* cubic CaTiO3 [Pm-3m]: HSE06+BSE power reflection coefficient at 589 nm 18.53 %, refractive index at 589 nm 2.512 [lab value: CaTiO3 (perovskite, Pnma): refractive index 2.34 (mean index)]
* TaMoVCrC₂ [Pm], superlattice, 2/2 stacking: HSE06 hybrid DFT formation enthalpy -0.19 eV atom⁻¹
* TaRh [P4/mmm]: HSE06 hybrid DFT (remark: doubtful: it includes the strain energy of another functional's geometry) formation enthalpy -0.61 eV atom⁻¹
* Hf₄C [Pm-3m]: HSE06 hybrid DFT (remark: doubtful: it includes the strain energy of another functional's geometry) formation enthalpy -0.28 eV atom⁻¹
* HfMoTa₂O₈ [P2/m], superlattice, 2/2 stacking: r2SCAN+D3(BJ) average bond length from Hf to its 6 closest atoms 2.084 Å, average bond length from Mo to its 6 closest atoms 2.119 Å
* Y4CdAuZn2 [Pmm2], 1 + 1 superlattice: MACE-MPA-0 (machine-learned potential) Debye temperature from elastic wave velocities 240.7 K
* CaMgPN₃ [Cm], superlattice, 2/2 stacking: RS-DDH (remark: doubtful: differences from other cells or methods may come from unequal k-meshes, smearings or other settings) calculated bandgap energy 4.77 eV
* LaZrMn₄ [F-43m], superlattice, 1/1 stacking: rSCAN (remark: doubtful) atomic volume 19.6 Å³ per atom
* FeCoC [P2₁2₁2], superlattice, 2/2 stacking: DFT (PBEsol) formation enthalpy 0.01 eV atom⁻¹
* Nb₂Mo₄Co₃Ru₃ [Pmm2], superlattice, 1/1 stacking: MACE-MPA-0 (machine-learned potential) atomic volume 14.5 Å³ per atom
* TiPtPdAu [I-4m2]: RPA@PBEsol (remark: doubtful: it includes the strain energy of another functional's geometry) formation enthalpy -0.67 eV atom⁻¹
* EuLiTeF [P4/nmm]: mBEEF max. atomic spin moment ms 6.761 μB
* Ir₃PtNi₂ [P3m1]: DFT (PBEsol) net spin moment 0.26 μB/atom
* CuAl2-type Ta₂Ni: DFT (PBEsol) (remark: doubtful: two programs disagree under PBEsol) imaginary part of the refractive index at 589 nm 3.928, imaginary part of the refractive index at 193 nm 2.470
* xenotime-type GdAsO₄: DFT (PBEsol) (remark: doubtful) electron effective mass 1.65 mₑ
* Mg₂Zn₂SSe₃ [Cm]: DFT (PBEsol) electron effective mass 0.14 mₑ